HfW2ZrSi4 (Pm, No. 6) by MACE-MPA-0 (machine-learned potential) => bulk modulus 162 GPa
LaYGaAl (F-43m, No. 216) by DFT (PBEsol) => bulk modulus 63 GPa
InAl4As3Sb2 (Imm2, No. 44) by PET-OMAD-S (machine-learned potential) => bulk modulus 56 GPa
Ti4RhCu (P4/mmm, No. 123) by PET-OMat-S (machine-learned potential) => bulk modulus 136 GPa
Ag3AsS4 (I-42m, No. 121) by DFT (PBEsol) => bulk modulus 65 GPa
cubic perovskite CsMgCl3 by r2SCAN meta-GGA => bulk modulus 37 GPa
wurtzite GaN (P63mc) by PET-OMAD-S (machine-learned potential) => bulk modulus 182 GPa [expt.: bulk modulus 210 GPa (hexagonal, Voigt average of measured single-crystal stiffnesses)]
SrPt2GeAl (I-4m2) by DFT (PBEsol) => bulk modulus 106 GPa
Mo3IrRhAl3 (P3m1) by PET-OMAD-S (machine-learned potential) => bulk modulus 200 GPa
Ga5AlP2Sb4 (P3m1, No. 156) by DFT (PBEsol) => bulk modulus 59 GPa
La3YC8 (Immm, No. 71) by DFT (PBEsol) => bulk modulus 106 GPa
MgAgP (P4/nmm, No. 129) by PET-MAD-S 1.6 (machine-learned potential) => bulk modulus 83 GPa
LaTi2CoPd (I4mm, No. 107) by HSE06 hybrid DFT => bulk modulus 105 GPa
HfSi2C3 (Pmm2, No. 25) by PET-MAD-S 1.6 (machine-learned potential) => bulk modulus 189 GPa
CsRb3Cl8 (Cm) by PET-OMAD-S (machine-learned potential) => bulk modulus 14 GPa
Ga2STe2 (Cc, No. 9) by PET-OMat-S (machine-learned potential) => bulk modulus 21 GPa
YScAgIn (F-43m) by SevenNet-l3i5 (machine-learned potential) => bulk modulus 63 GPa
Ba2Au3Si (Pmm2, No. 25) by DFT (PBEsol) => bulk modulus 56 GPa
K2CaZn2Te4 (C2/m) by DFT (PBEsol) => bulk modulus 22 GPa
ordered InAs0.4Sb0.6 (R3m, No. 160) by DFT (PBEsol) => bulk modulus 47 GPa
KBaBi (F-43m) by PET-MAD-S 1.6 (machine-learned potential) => bulk modulus 19 GPa
Mg2SeCl2 (P-3m1, No. 164) by PET-OMAD-S+D3(BJ) (machine-learned potential) => bulk modulus 36 GPa
Ca6AlPbO2 (Fm-3m, No. 225) by HSE06 hybrid DFT => bulk modulus 55 GPa
CdIn2Se2Te2 (C2, No. 5) by DFT (PBEsol) => bulk modulus 28 GPa
CsRbAuBr (F-43m) by DFT (PBEsol) => bulk modulus 15 GPa
Zr4GaZnC2 (P-6m2, No. 187) by DFT (PBEsol) => bulk modulus 125 GPa
Sc2N (I4_1/amd, No. 141) by DFT (PBEsol) => bulk modulus 119 GPa
MgSc3O (Pm-3m, No. 221) by HSE06 hybrid DFT => bulk modulus 91 GPa
RhNi2Al3 (P-3m1, No. 164) by DFT (PBEsol) => bulk modulus 184 GPa
MgY2ScC (P4/mmm, No. 123) by HSE06 hybrid DFT => bulk modulus 76 GPa
TiRh4Al3 (P4/mmm, No. 123) by HSE06 hybrid DFT => bulk modulus 219 GPa
AuAg4 (Immm) by MACE-MPA-0 (machine-learned potential) => bulk modulus 90 GPa